Calculated properties

PBEsol on HSE06 geometries run on 4H-silicon carbide, Nb_Si, 4H polytype, charge -1, spin 1, on the quasi-cubic site of Si, about C3v symmetry, nucleus: Si with 4 C at 1.85 to 1.91 Å, 3.3 Å from the atom with the most spin, mean of 3 alike (remark: the isotropic part lacks core polarization) finished: isotropic hyperfine constant a(²⁹Si) = -20.8 MHz, ²⁹Si dipolar hyperfine coupling T (A∥ = a_iso + 2T) = -0.64 MHz
r2SCAN on HSE06 geometries run on diamond cubic silicon, Au_Si-In_Si associate, charge +1, spin 1/2, about Cs symmetry, nucleus: Si with 4 Si at 2.33 to 2.36 Å, 6.19 Å from the atom with the most spin, mean of 2 alike (remark: the isotropic part lacks core polarization) finished: isotropic hyperfine constant a(²⁹Si) = -9.41 MHz, ²⁹Si dipolar hyperfine coupling T (A∥ = a_iso + 2T) = -3.69 MHz